First-principles data

A Tc_Ti center in rutile titania (charge -1, spin 1, about D2h symmetry, nucleus: Ti with 6 O at 1.92 to 1.98 Å, 3.6 Å from the atom with the most spin, mean of 4 alike) was studied in PBEsol on HSE06 geometries (remark: hardly checked against measurements for such a metal; the orbital term is left out, and may be large), where its dipolar hyperfine constant T for ⁴⁷Ti (A∥ = a_iso + 2T) equals 0.15 MHz.
The Ti_Hf–F_i center in m-hafnium dioxide (charge -2, spin 1/2, about C1 symmetry, nucleus: Ti with 7 O at 1.97 to 2.39 Å, part of the defect and with the most spin) was studied in PBEsol on HSE06 geometries (remark: transition-metal guests' couplings missed their lab check; the orbital term is left out, and may be large), where its dipolar hyperfine constant T for ⁴⁷Ti (A∥ = a_iso + 2T) equals 13.6 MHz.